Calculated properties

## diffusion of C along the Cu(111)–Ru(0001) coincidence boundary, 13:12 surface unit cells, twist angle 16.1°, in-plane strain in Ru of -2.7% and -2.7%
DFT-PBEsol results
remark: the same calculation in r2SCAN missed its lab check; an idealized interface; metastable, as the host can rebuild around the defect
Q ∥ [-101] (incl. any defect formation): 1.08 eV
Q ∥ [1-21] (incl. any defect formation): 1.08 eV
change in diffusion activation energy from bulk to boundary (direction of lowest activation energy): -0.12 eV
activation energy in the easiest direction minus the bulk value, plus the segregation energy: -2.10 eV

## cubic AlAs, sulfur atom occupying an arsenic lattice site (S_As), net charge +1 e
DFT-r2SCAN results
4-atom average of the Al net atomic charge (Bader) at 2.5 Å from the defect center: 2.02 e
11-atom average of the As net atomic charge (Bader) at 4.0 Å from the defect center: -1.99 e

## Ge-I, phosphorus-indium pair (P_Ge–In_Ge), at the measured lattice, charge 0, C3v symmetry, local vibrational mode: the 2nd highest of 2
DFT-PBEsol results
harmonic wavenumber for a supercell of 64 lattice sites with single-k-point sampling: 333 cm^-1

## α-cristobalite SiO2(101) with 4.9 single silanols per nm², reaction O-TaCl4* + H2 → O-TaHCl3* + HCl (co-reactant's ligand exchange; following O-H* + TaCl5 → O-TaCl4* + HCl; the grafted Ta is bonded to one O and one OH of the surface), 1.63 nm² cell
r2SCAN+rVV10 results
length of the newly formed Ta–H bond in the product: 1.73 angstrom

## regular Si-Si bond with added H and OH near the interface of SiO2 on Si0.5Ge0.5(001) strained to Si, Si0.5Ge0.5 side of interface 1, d = 1.6 Å
HISS results
remark: one site in one model; one charge is only metastable; a lower structure may be missing; its depth differs with its charge; the same calculation in HSE06 missed its lab check
+2/0 trap level above the Si0.5Ge0.5 valence band edge: -0.44 eV

## Ti3SiC2 (P63/mmc), vanadium atom occupying a titanium lattice site, energetically preferred site among the inequivalent ones
DFT-r2SCAN results
remark: not checked against measurements
heat of solution of vanadium (references: bulk V and bulk Ti): 0.67 eV

## reaction MoH2Cp2(g) + 2 SiH4(g) → MoSi2(s) + 10/3 C2H2(g) + 10/3 CH4(g)
CCSD(T) with measured sublimation enthalpies and rev-vdW-DF2's formation energy of the solid results
enthalpy of reaction at 298 K: 0.47 eV

## amorphous In-Ga mixed oxide with a molar In-to-Ga ratio of 2:1, O atom (bonded to 2 In and 2 Ga; 2.90 Å from the defect) at an O vacancy holding one H (charge -1; as H on metal; the missing O was bonded to 1 In and 2 Ga; nearest metals Ga at 1.7 Å, Ga at 1.9 Å, In at 1.9 Å, In at 3.2 Å and In at 3.3 Å)
HSE06 on r2SCAN geometries results
remark: such values missed their lab check; a learned potential made the glass; it may ionize in a larger cell; metals trap two of the electrons, and in HSE06 such forms are almost never as stable as charge +1
C_Q (e²qQ/h) of ¹⁷O: -2.61 MHz

## InAl7N8 (Cm), platinum atom occupying an aluminum lattice site (Pt_Al), ordered alloy, Wyckoff position 2a, coordinated by 4 N at an average distance of 1.91 Å
DD-RSH-CAM results
remark: a charge may not be stable
highest stable defect charge state: 3 e

## aminated monoclinic HfO2(001), with 3.8 bridging NH2 and 3.8 bridging OH per nm², band of the bend of OH bonded to two Hf and Mo (the lower in wavenumber of 2 such; 2 modes per cell) at the reacting site after the step N-H* + MoO2Cl2 → N-MoO2Cl* + HCl, 1.1 nm² cell
DFT-PBEsol results
remark: not checked against measurements; the product may have lower forms; less sure, as it couples to atoms that were held
surface-normal component of the infrared intensity per cell: 19 km/mol

## gaseous Y(C12H22NO2)3 (C12H22NO2 has SMILES CCC(C=C([O-])C(C)(C)C)=NCCOC), from the P21/c structure with 4 formula units per primitive unit cell, hypothetical, modelled on the Er analogue's crystal packing
rev-vdW-DF2 results
μ: 3.86 D
average length of the Y–O bonds: 2.291 angstrom
average length of the Y–N bonds: 2.481 angstrom

## the aqueous reaction C2H8O2Si2 (SMILES C[Si]1(C)O[SiH2]O1) + H2O → Si(OH)(CH3)2(OSiH2OH), undissociated molecules at 1 mol/L in pure water, no explicit solvent
DLPNO-CCSD(T)/CBS//B3LYP-D4 plus ωB97M-V/SMD solvation results
remark: checked against only a few measurements
ΔG at 25 °C: -79.1 kJ/mol

## amorphous In-Ga-Zn oxide (In:Ga:Zn = 1:4:1), O atom (bonded to 3 Ga; 2.59 Å from the defect) at interstitial H (charge -1; as a hydroxyl; nearest metals Ga at 2.4 Å, In at 2.7 Å, Ga at 3.0 Å, Ga at 3.3 Å and Ga at 3.4 Å)
DFT-r2SCAN results
remark: such values missed their lab check; a learned potential made the glass; metals trap two of the electrons, and in HSE06 such forms are almost never as stable as charge +1; includes a lasting rearrangement of the glass
C_Q (e²qQ/h) of ¹⁷O: 6.16 MHz
electric-field-gradient (EFG) asymmetry η: 0.76

## O2 over Pt(111) partly covered by a (2×2) O adlayer of one-quarter monolayer in fcc threefold hollows, non-dissociative adsorption, θ = 0.94 nm⁻²
rev-vdW-DF2 results
remark: not checked against measurements
ΔE_ads (negative means binding): -0.42 eV

## isolated Pt adatom on Cu(110) under 3% biaxial tensile strain
RPBE results
remark: the same calculation in r2SCAN+rVV10 missed its lab check on metal adatoms; the adatom is metastable, as it's lower once it enters or rearranges the surface
adatom binding energy relative to the free atom (negative = bound): -4.756 eV

## P21/c monoclinic phase of ZrO2 with C dopants at 3.12% of anion sites and charge-neutralizing O vacancies at 3.12% of sites, Zr32C2O60 supercell, zero stress
r2SCAN+rVV10 results
remark: not checked against measurements
calculated band gap (counting any defect levels): 2.66 eV